According to SevenNet-0 (machine-learned potential), ordered Ge0.25Si0.75C (space group P3m1, No. 156) has a ΔE_mix vs. P3m1 Ge5Si3 and P3m1 C5Si3 of -142.6 meV atom⁻¹.